Calculations on ε-tantalum mononitride (P-62m, #189) with r2SCAN yield an electronic density of states near the Fermi level (within about 0.2 eV) of 0.085 states/eV per atom, a directionally averaged bare plasma frequency of 3.244 eV, an ω_p (basal plane) of 3.254 eV, a ħω_p,c of 3.223 eV, a product of resistivity and electron mean free path, averaged over directions of 36.15 10⁻¹⁶ Ω m² and an ab-plane ρ × λ of 34.83 10⁻¹⁶ Ω m².
With LDA, we obtain for NbTaC2 (P-6m2, #187) an electronic density of states near the Fermi level (within about 0.2 eV) of 0.447 states/eV per atom and an average electron speed at the Fermi level of 6.031 10⁵ m/s.